Computed values

Ge(110), with one H on each top Ge atom, etch step (*Ge)(*GeH)2GeH + HF(g) → (*Ge)(*GeH)2GeF + H2(g) (HF replacing H), 1.36 nm² cell by rev-vdW-DF2//r2SCAN+rVV10 (remark: r2SCAN+rVV10 missed its lab check on barriers) => activation barrier relative to the adsorbed reactants 1.28 eV, energy of the transition state with respect to the infinitely separated reactants 1.14 eV, reverse barrier height measured from the adsorbed product state 1.64 eV
clean TiN (100) facet, reaction Mo(NMe2)4 → C8H23MoN4* + H* (by C-H scission, on the surface's metal atoms; Mo(NMe2)4 = tetrakis(dimethylamido)molybdenum) at a full inhibitor layer of aniline (bound by aniline → C6H6N* + ½ H2; 4.5 per nm²), A = 1.78 nm² per cell by optB88-vdW//r2SCAN+rVV10 (remark: not checked against measurements; from a constrained structure, not a true saddle; its electronic state is in doubt; the inhibitors move aside, over an unknown barrier) => activation energy from the adsorbed state 4.36 eV
H-precovered GaN(0001), reaction site excepted, reaction H2(g) + C2H5* → H* + C2H6(g) (exchange with a surface group; the molecule's H atom bonds to the surface group's C atom, and the rest of the molecule stays on the surface) at a surface Ga atom, H on 3 of every 4 surface atoms, including a neighbouring Ga, 1.05 nm² slab cell by HSE06-D3(BJ)//r2SCAN+rVV10 (remark: not checked against measurements) => activation barrier relative to the adsorbed state 1.03 eV, E$_{TS}$ − E(separated reactants) 0.78 eV, activation energy of the reverse reaction starting from the adsorbed products 1.33 eV, overall reaction barrier, maximum energy rise from any state to a subsequent state, including product desorption 1.03 eV
SiOCH model surface of methylated a-SiO$_2$ (2.8 Si-CH$_3$/nm², 1.4 OH/nm²), reaction O-H* + AlHMe2 → O-AlHMe* + CH4 (AlHMe2 = hydridodimethylaluminium), A = 1.45 nm² per cell by optB88-vdW//r2SCAN+rVV10 (remark: r2SCAN+rVV10 missed its lab check on barriers; one patch of a glass that a learned potential made; the slab may have a lower form) => activation energy from the adsorbed state 0.52 eV, energy of the transition state with respect to the separated reactants -0.62 eV
Si(100)-(2×1), with one H on each dimer atom, etch step (*Ge)(*Si)(*SiH)SiF + HF(g) + H2O(g) → (*Si)(*SiH)SiF2 + *GeH + H2O(g) (HF breaking the Si-Ge back bond, with H2O as the proton's relay; Ge in place of one of the site's Si neighbours), 1.18 nm² cell by RPBE//r2SCAN+rVV10 (remark: r2SCAN+rVV10 missed its lab check on barriers; a higher saddle may lie on the way; the saddle covers only a later part of the step) => activation barrier relative to the adsorbed state 1.20 eV, E$_{TS}$ − E$_{separated}$ reactants 1.15 eV
W(110) + 8.0 F nm⁻² (terrace), etch step *WOF3 + *F → WOF4(g) (the W is an adatom, and takes F from the terrace), surface area of 1.13 nm² per cell by rev-vdW-DF2//r2SCAN+rVV10 (remark: not checked against measurements) => reaction barrier 0.88 eV, E$_a$,reverse relative to an intermediate 0.07 eV, overall activation energy with desorption included, taken as the largest climb from any state to a later one 3.05 eV
otherwise H-passivated GaN(0001) slab in which one Mg replaces the nearest like top-layer atom not bonded to the reactive site, reaction NH3(g) + CH3* → NH2* + CH4(g) (exchange with a surface group; the molecule's H atom bonds to the surface group's C atom, and the rest of the molecule stays on the surface) at a surface Ga atom, H on 3 of every 4 surface atoms, including a neighbouring Ga, 1.05 nm² slab cell by r2SCAN+rVV10 (remark: not checked against measurements; other bonds change too; the surface rearranged as it relaxed) => activation barrier relative to the start of the reaction pathway 1.45 eV, E$_{TS}$ − E(separated reactants) -0.29 eV, activation energy of the reverse reaction starting from the adsorbed products 0.48 eV
bare Ru(0001) surface, reaction MoO2Cl2 → MoO2Cl* + Cl* at a full inhibitor layer of butylphosphonic acid (bound by BuPO3H2 → PC4H10O3* + ½ H2; 5.7 per nm²), A = 1.57 nm² per cell by optB88-vdW//r2SCAN+rVV10 (remark: not checked against measurements; an inhibitor lifts off the surface, over an unknown barrier; includes a rearrangement of the surface; the adsorbed precursor is ionized, so this holds only at about one per cell; the inhibitors move aside, over an unknown barrier; the reference layer relaxed to a lower form; the top may be a constrained point on the way into the layer) => activation energy from the adsorbed state 0.66 eV